Simulation summary

cubic Zn₃BeTe₄ in P4̄3m | HSE06 (remark: doubtful: it includes the strain energy of another functional's geometry) | mixing energy relative to ZnTe and BeTe in the F4̄3m structure 15.02 meV per atom
orthorhombic ZnV₅ in Cmmm | r2SCAN+D3(BJ)-ATM | near-Fermi-level density of states (DOS, window half-width ≈ 0.2 eV) 1.021 states/eV per atom